Calculated properties

At the rev-vdW-DF2 level, the reaction Ru(C2H5)Cp(CO)2* → Ru(C2H5)Cp(CO)* + CO* on Ru(0001) precovered with 10.1 O per nm² (1.59 nm² of surface per periodic cell) (remark: this method missed its lab check on clean surfaces' barriers; any barrier to entering the layer is left out) shows an energy of the transition state relative to the gas-phase reactant of -1.15 eV. At the r2SCAN ΔSCF on r2SCAN+rVV10 geometries level, an N atom (in C2H7Cl2HfN2; bonded to H, N and Hf) of the adsorbed product of the step O-HfCl3* + Me2NNH2 → O-HfCl2(NHNMe2)* + HCl (earlier: HfCl4 binds at O-H and loses Cl as HCl) on (101) surface of α-cristobalite SiO2 with a single-silanol density of 4.9 nm⁻² (θ = 0.61 nm⁻²) (remark: its lab check passed, but had no case like this; the product may have lower forms) shows a core-level N 1s binding energy (from the vacuum level of the adsorbate-free surface, calibrated to one measured line) of 404.06 eV. According to r²SCAN, Mo3Si [Pm-3n] (Cr3Si-type structure, in shear on (001) along [010], other stresses relaxed) (remark: past the first instability in r2SCAN) has a strain energy (at 31.5% shear strain) of 429.0 meV/atom, a strain energy (at 35% shear strain) of 502.6 meV/atom, a strain energy (at 38.5% shear strain) of 575.4 meV/atom and a strain energy (at 42% shear strain) of 643.1 meV/atom. At the harmonic transition-state theory on RPBE//rev-vdW-DF2 level, the reaction Ni(tmeda)Cl* → NiCl* + tmeda* on Al-terminated NiAl(100) (tmeda: tetramethylethylenediamine) (remark: no saddle was found on the path) shows a log10 of the forward rate constant in s⁻¹ (200 °C) of 9.4, a log10 of the forward rate constant in s⁻¹ (300 °C) of 10.3, a log10 of the forward rate constant in s⁻¹ (400 °C) of 10.9 and a log10 of the backward rate constant in s⁻¹ (300 °C, per site at unit coverages) of 11.6. At the rev-vdW-DF2 on r2SCAN+rVV10 geometries level, one CO2 molecule in amorphous As2Se3 (at one cell's lowest site, centred 2.96 Å from the nearest atom of the undisturbed glass, closest contact O to As 3.15 Å) (remark: not checked against measurements; a learned potential made the glass) shows a solution energy (from the free gas, negative if bound) of -0.39 eV. At the HSE06 level, a Sn atom occupying an Al lattice site (Sn(Al)) in rhombohedral perovskite LAO (spin magnetic moments of 1 and 0 μB in charge states 0 and -1, respectively) (remark: one charge is never the lowest (negative U)) shows a transition level above valence band (0/-1) of 4.68 eV and a transition level below conduction band (0/-1) of 0.78 eV. According to r²SCAN, a Ga atom (neighbours O at 1.79, 1.86, 1.87 and 1.92 Å; nearest metal In at 3.02 Å; 3.35 Å from the defect) at interstitial H (charge +1; as a hydroxyl; nearest metals Ga at 2.4 Å, Ga at 2.6 Å, Ga at 2.8 Å, In at 3.1 Å and Zn at 3.1 Å) in amorphous 2:1:1 indium-gallium-zinc oxide (remark: such values missed their lab check; a learned potential made the glass) has a quadrupole coupling C_Q of ⁷¹Ga of -15.6 MHz and a field-gradient asymmetry η of 0.75. According to rev-vdW-DF2, an ordered monolayer of the phosphonic acid C7H9O3P (R-PO(OH)2 → RPO3H* + H*, R = benzyl, H* on a surface anion) on unpassivated (110) face of rutile-structured TiO2 (molecules packed at 2.61 per nm², 1 to a cell) (remark: not checked against measurements; sensitive to the slab's thickness) has a reaction energy per molecule (from the uncoated surface and the gas, negative if favourable) of -2.85 eV and a reaction energy per area (from the uncoated surface and the gas, negative if favourable) of -7.4 eV/nm². According to r2SCAN+rVV10, the reaction Si-Si + CH3OH → Si-OCH3 + H-Si of one molecule with one Si-Si bond in H12Si108 model of a-Si:H with 10% H (at one 2.29 Å bond picked as typical, with the attacked Si bonded to 2 H and 2 Si, and the leaving Si to 4 Si at angles of 101°, 103° and 132° to the bond, in the product) (remark: a learned potential made the glass; other bonds change too; the attacked bond doesn't fully break) has a distance from the attacked Si to the leaving Si of 2.64 Å, a distance from the attacked Si to the molecule's O of 1.72 Å, a distance from the molecule's O to the transferred H of 2.26 Å and a distance from the leaving Si to the transferred H of 1.55 Å. According to HSE06, a Ca–Nb defect pair (Ca(Hf)–Nb(Hf)) in m-hafnia (most stable configuration of each charge state) (remark: the supercell may bias an open shell's anisotropy; not checked against measurements) has a lowest principal value of the elastic dipole (positive if it expands the crystal) (charge -2, Fermi level at the valence band top) of 3.3 eV, a middle principal value of the elastic dipole (positive if it expands the crystal) (charge -2, Fermi level at the valence band top) of 7.1 eV and a highest principal value of the elastic dipole (positive if it expands the crystal) (charge -2, Fermi level at the valence band top) of 15.2 eV. At the rev-vdW-DF2 level, the band of the symmetric N-C stretch of CH3 bonded to N (3 modes per cell) at the reacting site after the step N-H* + Hf(NMe2)4 → N-Hf(NMe2)3* + HNMe2 on (NH2 + H)/AlN(10-10) at full coverage (one NH2 atop each surface Al, one H atop each surface N) (cell covering 0.9 square nanometres) (remark: the product may have lower forms) shows a harmonic wavenumber (intensity-weighted mean) of 944 cm-1. At the PBEsol on rescaled r2SCAN geometries level, one additional H atom incorporated in an amorphous TaC matrix (one simulated sample, most stable site, local environment of Ta at 1.97, 2.02 and 2.03 Å, neglecting zero-point motion) (remark: not checked against measurements; a learned potential made the glass) shows a solution energy at the most stable site (per atom, from H2 gas) of -0.50 eV. According to r²SCAN, an O atom (bonded to 2 In and 1 Ga at 1.81 to 2.16 Å) in amorphous InGaO_x (In/Ga = 3/1) (pristine, quenched model 7) (remark: such values missed their lab check; a learned potential made the glass) has a quadrupole coupling C_Q of ¹⁷O of 5.57 MHz and a field-gradient asymmetry η of 0.36. According to optB88-vdW//rev-vdW-DF2, CH2CC adsorbed on Al/Cu-terminated η2-CuAl(001) (axes b < c < a) (remark: the same calculation in rev-vdW-DF2 missed its lab check) has a formation energy (against CH4(g) and H2(g)) of 4.00 eV. At the harmonic transition-state theory on rev-vdW-DF2 level, the reaction HfH(cyclo[CCHCHCHCH])Cp(NH)* → HfH(cyclo[CCHCHCHCH])(NH)* + (Cp)* on Hf/N-terminated HfN(100) (remark: this method missed its lab check on barriers; the saddle has no imaginary mode on a rigid slab; the barrier may be too low, as DFT didn't follow the whole path) shows a log10 of the forward rate constant in s⁻¹ (200 °C) of 2.9, a log10 of the forward rate constant in s⁻¹ (300 °C) of 4.5, a log10 of the forward rate constant in s⁻¹ (400 °C) of 5.6 and a log10 of the backward rate constant in s⁻¹ (300 °C, per site at unit coverages) of 4.6. At the r2SCAN+rVV10 level, the band of the rock of SiH2 bonded to two Ge (one mode per cell) at the reacting site after the step SiH2(g) → SiH2* (at the two atoms of one dimer (bare Ge and bare Ge)) on adsorbate-free Si(001)-(2x1) (cell covering 2.4 square nanometres) (remark: not checked against measurements; the product may have lower forms) shows an infrared intensity (per cell, field normal to the surface) of 0.0 km/mol. At the HSE06 level, a Si vacancy near the interface of HfO2/SiO2 on Si(110) (0.6 Å into the Si from interface 4, the lower (110) face of Si against SiO2, at a site bonded to 1 O + 3 Si) (remark: one site in one model; one charge is only metastable; the defect moves or rebonds away from this site; includes a wider rearrangement of the stack; not converged with the cell's size; this method missed its lab check) shows a transition level above valence band of Si (-1/-2) of 1.14 eV, a transition level below conduction band of Si (-1/-2) of -0.01 eV, a transition level above valence band of amorphous HfO2 (-1/-2) of 3.72 eV, a transition level below conduction band of amorphous HfO2 (-1/-2) of 1.83 eV, a transition level above valence band of amorphous SiO2 (-1/-2) of 4.73 eV and a transition level below conduction band of amorphous SiO2 (-1/-2) of 2.74 eV. At the HSE06 level, a vacant Ge site near the interface between a SiO2 layer and the underlying Si0.75Ge0.25(110) held at the in-plane lattice constant of Si (depth in Si0.75Ge0.25 = 6.5 Å relative to interface 2, first-shell neighbours 1×Ge, 3×Si) (remark: one site in one model; includes a wider rearrangement of the stack; this method missed its lab check) shows a transition level above valence band of Si0.75Ge0.25 (0/-1) of 0.50 eV, a transition level below conduction band of Si0.75Ge0.25 (0/-1) of 0.39 eV, a transition level above valence band of amorphous SiO2 (0/-1) of 4.36 eV, a transition level below conduction band of amorphous SiO2 (0/-1) of 3.11 eV, a transition level above valence band of Si0.75Ge0.25 (-1/-2) of 0.78 eV and a transition level below conduction band of Si0.75Ge0.25 (-1/-2) of 0.11 eV. According to HISS, a Ge3≡Ge• dangling bond near the HfO2/Ge(001) interface (0.6 Å into the Ge from interface 1, the upper (001) face of Ge against HfO2, total charge 0, reaction: Ge-H → H in one of that atom's back bonds) (remark: one path at one site in one model; the bonds that change differ from those named; not checked against measurements) has a reverse barrier of 0.21 eV. According to r²SCAN, interstitial Pd diffusion in CuAu-I ordered In0.5Ga0.5As [P-4m2, no. 115] (an ordered alloy, path: the lowest for long-range travel within one plane, charge 0) (remark: not checked against measurements) has a migration barrier of 0.20 eV. According to one-shot HSE06 on r2SCAN+rVV10 orbitals and geometries, a slab model of the orthorhombic Pca21 ZrO2 (001) surface (free-standing, 6 cation layers) (polar axis c, 1×2 cell, 2 OH⁻ on the positive face and 2 H⁺ on the negative face, doped with 1 La for Zr plus 1 interstitial H per 53 Å² cell, dopants in the outermost cation layer at the negative face) (remark: not checked against measurements; sensitive to the arrangement of H; the k-mesh can miss a band edge) has an ionisation energy (polarization's positive face) of 7.49 eV, an ionisation energy (polarization's negative face) of 6.20 eV, an electron affinity (polarization's positive face) of 2.20 eV, an electron affinity (polarization's negative face) of 0.91 eV and a calculated band gap (counting any surface states) of 5.3 eV. According to HSE06-D3(BJ)//r2SCAN+rVV10, the etch step (*N)2(*NH)Si(OH) + HF(g) + HF(g) → (*N)(*NH)SiF(OH) + *NH + HF(g) (HF breaking the Si-N back bond (to *N), with a second HF as the proton's relay) on (0001) surface of β-Si3N4 terminated by OH (6.0 nm⁻²) and NH (6.0 nm⁻²) (computational cell spanning 1.50 nm² in the surface plane) (remark: one edge is a state of the slab's back; the surface is metastable, as it has a lower form) has a calculated gap of the thin slab with its surface states (before the step) of 5.02 eV, a highest occupied level of the slab (before the step, relative to vacuum) of -7.26 eV, a lowest unoccupied level of the slab (before the step, relative to vacuum) of -2.24 eV, a calculated gap of the thin slab with its surface states (after the step, with any gaseous product gone) of 5.01 eV, a highest occupied level of the slab (after the step, with any gaseous product gone, relative to vacuum) of -7.05 eV and a lowest unoccupied level of the slab (after the step, with any gaseous product gone, relative to vacuum) of -2.04 eV. According to r2SCAN+rVV10, diffusive transport of hydrogen in the bulk of molybdenum (remark: the same calculation in r2SCAN missed its lab check) has a migration barrier of the interstitial H of 0.17 eV. According to RPBE//r2SCAN+rVV10, the reaction HBr(g) → Br(surface) + 1/2 H2(g) on Pd(111) surface carrying 15.3 adsorbed bromine atoms per nm², with no termination before adsorption (simulation cell with a 0.79 nm² cross-section parallel to the surface) (remark: r2SCAN+rVV10 missed its lab check; a rebuilt layer, which a real surface needn't reach; its electronic state is in doubt; r2SCAN+rVV10's magnetism here may be an artefact) has a mean reaction energy (from zero up to this coverage) of -0.09 eV. At the r²SCAN level, a Hf–O defect pair (Hf(Zr)–O(i)) in monoclinic zirconium dioxide [P2_1/c, no. 14] (q = -2) (remark: such values missed their lab check, which had only other elements) shows an initial-state Zr 3d binding-energy shift from the perfect crystal (one atom 2.1 Å from the defect's centre) of -0.23 eV, an initial-state Zr 3d binding-energy shift from the perfect crystal (one atom 2.3 Å from the defect's centre) of -0.50 eV and an initial-state Zr 3d binding-energy shift from the perfect crystal (one atom 3.7 Å from the defect's centre) of -0.38 eV. At the HSE06 ΔSCF on r2SCAN+rVV10 geometries level, a surface Zn atom (bonded to 4 O; 2.6 Å below the adsorbate-free surface's top heavy atom) beside the adsorbed product of the step O-BCl2* + H2O → O-BCl(OH)* + HCl (earlier: BCl3 binds at O-H and loses Cl as HCl) on non-crystalline InGaZnO4 carrying 6.9 OH per nm² of surface (θ = 0.86 nm⁻²) (remark: its lab check passed, but had no case like this; one small patch, and a learned potential made the glass; the surface is metastable, as it has a lower form; the product may have lower forms) shows a core-level Zn 2p3/2 binding-energy shift (relative to the substrate's own line) of 0.22 eV. According to r2SCAN+rVV10, a Ta atom (in C8H24N4Ta; bonded to 4 N, and to 2 O of the surface) of the adsorbed product of the step O-H* + Ta(NMe2)5 → O-Ta(NMe2)4* + HNMe2 on ZnO(0001) (wurtzite, hydroxylated, 5.6 bridging OH/nm²) (θ = 0.92 nm⁻²) (remark: the slab has an unscreened polarization field; the product may have lower forms) has a shortest bond length Ta-N of 2.03 Å, a longest bond length Ta-N of 2.38 Å, a shortest bond length Ta-O (to the surface) of 1.86 Å, a longest bond length Ta-O (to the surface) of 2.13 Å and a height above the adsorbate-free surface's top heavy atom of 1.9 Å. At the PBE0-D3(BJ)/SMD//B3LYP-D4 with no outer waters level, the aqueous conversion of [Co(C2H3O2)(OH)(H2O)4]⁺ (octahedral, singlet, ligand bound by 1 carboxyl O) to [Co(C2H3O2)(OH)(H2O)3]⁺ (octahedral, singlet, ligand bound by 2 carboxyl O) (balanced by liquid water; ligand, in any protonation state: acetate) (remark: not checked against measurements) shows a standard Gibbs energy change at 25 °C of 9.5 kJ/mol. According to r2SCAN-D4/SMD//B3LYP-D4 with 12 explicit outer waters, the reaction [VO(H2O)5]²⁺ + NH2OH ⇌ [VO(NH2OH)(H2O)4]²⁺ + H2O in aqueous solution (ligand, in any protonation state: hydroxylamine) (remark: the same calculation in ωB97M-V/SMD missed its lab check; the method's mean absolute error on like measurements is 2.9 log units; a structure keeps a stray imaginary mode) has a log10 of the binding constant at 25 °C of 4.4. According to RPBE//rev-vdW-DF2, the reaction SiIOCH3* → CH3O* + SiI* on Si-terminated ZrSi2(021) (axes c < a < b) has an activation barrier from the adsorbed reactant of 0.81 eV. According to HISS, interstitial O near the interface of amorphous HfO2 on amorphous In2O3 (6.8 Å into the amorphous In2O3 from interface 1, bonded to 1 In + 2 O at charge +2, bonded to 4 In at charge -2, Fermi level at the VBM of amorphous In2O3, against O2 molecules) (remark: one site in one model; its depth differs with its charge; not checked against measurements) has a formation energy (charge +2) of -3.14 eV. At the HISS level, interstitial H near the interface of orthorhombic HfO2(100) on amorphous SiO2 (2.8 Å into the amorphous SiO2 from interface 2, bonded to 1 O at charge +1, bonded to 1 Hf + 1 Si at charge -1) (remark: one site in one model; its depth differs with its charge; the same calculation in HSE06 missed its lab check) shows an effective correlation energy U (charge 0) of -3.92 eV.